Computed values

Calculations on LiIn<sub>5</sub>S<sub>4</sub>Se<sub>4</sub> (P-42m) with SevenNet-0 (machine-learned potential) yield a volume of 28.0 Å³/atom.